First-principles data

r²SCAN on HSE06 geometries run on monoclinic HfO2 in P21/c, substitutional Ca on the Hf site (CaHf), charge -1, spin 1/2, about C1 symmetry, nucleus: O with 2 Hf at 2.09 to 2.20 Å and 1 Ca at 2.28 Å, with the most spin (remark: this charge is never the stable one) finished: eQV_zz/h at the ¹⁷O nucleus = -13.0 MHz, spin density integrated over the atom's Voronoi cell = 0.730 electrons
r²SCAN on HSE06 geometries run on α-Al2O3, Hf–vacancy complex (HfAl–VAl), charge +2, spin 2, about C1 symmetry, nucleus: O with 3 Al at 1.84 to 2.01 Å, 3.07 Å from the atom with the most spin (remark: the ground state is unsure) finished: eQV_zz/h at the ¹⁷O nucleus = -10.2 MHz, spin density integrated over the atom's Voronoi cell = 0.656 electrons
HSE run on monoclinic ZrO2 in P21/c, F on O's site next to N on O's site, charge +1, spin 1/2, on the O site with 3 Zr at a mean 2.09 Å and the O site with 3 Zr at a mean 2.09 Å, about C1 symmetry, nucleus: O with 3 Zr at 2.04 to 2.18 Å, 2.73 Å from the atom with the most spin (remark: this charge is never the stable one; the sign means little, as η is near 1) finished: eQV_zz/h at the ¹⁷O nucleus = -0.78 MHz, electric field gradient asymmetry parameter = 0.90